Computed values

quartz (SiO2) in P3_221, trigonal, defect pair of a vacancy on the silicon sublattice and a sulfur dopant on an oxygen site (V(Si)–S(O)), charge -1, spin 1/2, about C1 symmetry, nucleus: S with 1 O at 1.63 Å and 1 Si at 2.26 Å, part of the defect and with the most spin | r2SCAN on HSE06 geometries (remark: this charge is never the stable one; the isotropic part lacks core polarization) | ³³S hfcc a_iso 94.6 MHz | b(³³S) [A∥ = a + 2b] 63.2 MHz
cubic diamond (C), defect pair of a substitutional sulfur atom and a substitutional nitrogen atom (S(C)–N(C)), charge +2, spin 1/2, about C3v symmetry, nucleus: S with 3 C at 1.68 Å and 1 N at 1.98 Å, part of the defect, 1.98 Å from the atom with the most spin | r2SCAN on HSE06 geometries (remark: the isotropic part lacks core polarization) | ³³S hfcc a_iso 244 MHz | b(³³S) [A∥ = a + 2b] 42.6 MHz
monoclinic HfO2, defect pair of a sulfur dopant on an oxygen site and a lanthanum dopant on a hafnium site (S(O)–La(Hf)), charge 0, spin 1/2, on the O site with 3 Hf at a mean 2.08 Å, about C1 symmetry, nucleus: S with 2 O at 2.32 to 2.55 Å, 3 Hf at 2.45 to 2.74 Å and 1 La at 2.94 Å, part of the defect and with the most spin | PBEsol on HSE06 geometries (remark: this charge is never the stable one; the isotropic part lacks core polarization) | ³³S hfcc a_iso 32.0 MHz | b(³³S) [A∥ = a + 2b] 52.4 MHz
ZB GaAs, defect pair of a sulfur dopant on an arsenic site and a nitrogen dopant on an arsenic site (S(As)–N(As)), charge 0, spin 1/2, about Cs symmetry, nucleus: S with 4 Ga at 2.42 to 2.72 Å, part of the defect, 2.72 Å from the atom with the most spin | r2SCAN on HSE06 geometries (remark: this charge is never the stable one; probably depends on the cell's size; the isotropic part lacks core polarization) | ³³S hfcc a_iso 70.3 MHz | b(³³S) [A∥ = a + 2b] 2.44 MHz